Ti2MoCu in No. 225; PET-OMAD-S (machine-learned potential); lowest Γ-point phonon frequency excluding acoustic modes (imaginary reported as negative): 179.2 cm^-1
ZnCuAl4O8 in No. 216; sX-LDA; maximum site-projected spin moment: 0.711 μ_B